Computed values

compound & symmetry & case & theory & work function [eV] \\
\hline
Co-Fe-Al compound Co$_{2}$FeAl & #225 & (1 0 0) surface, outermost layer FeAl, subsurface 2 Co & DFT-r2SCAN & 3.94 \\
Ba-Al compound BaAl$_{2}$ & #227 & (1 1 0) surface, outermost layer half a plane of Al, subsurface BaAl & DFT-r2SCAN & 3.18 \\
La3C3Cl2 & P21/c & (010) surface, ending in C over Cl & DFT-r2SCAN & 2.21 \\
ScRuGa & Imma & (011) surface, ending in half a plane of Sc over Ru & DFT-r2SCAN & 3.83 \\
calcium bismuth oxide Ca$_{5}$Bi$_{3}$O$_{12}$ & #189 & (11$\bar{2}$0) surface, outermost layer 2 O, subsurface 2 Ca & DFT-r2SCAN & 4.77 \\
barium ruthenium oxide Ba$_{2}$Ru$_{3}$O$_{9}$ & #197 & (1 1 1) surface, outermost layer BaO$_{3}$, subsurface 3 O & DFT-r2SCAN & 4.57 \\
chromium cobalt silicide CrCoSi & #62 & (1 0 1) surface, outermost layer CrSi, subsurface Cr & DFT-r2SCAN & 4.26 \\
Np-Os compound NpOs$_{2}$ & #227 & (1 0 0) surface, outermost layer half a plane of Os, subsurface Np & DFT-r2SCAN & 3.32 \\
GdIr2 & Fd-3m & (100) surface, ending in 2 Ir over Gd & DFT-r2SCAN & 4.65 \\
barium scandium oxide BaScO$_{3}$ & #221 & (2 1 1) surface, outermost layer BaScO, subsurface 2 O & DFT-r2SCAN & 2.79 \\
Mn-Rh-Bi compound MnRhBi$_{3}$ & #65 & (1 3 0) surface, outermost layer Bi, subsurface Mn, Bi and Rh & r2SCAN+rVV10 & 3.80 \\
barium copper silicide BaCu$_{2}$Si & #166 & (10$\bar{1}$4) surface, outermost layer Cu, subsurface BaSi & DFT-r2SCAN & 2.77 \\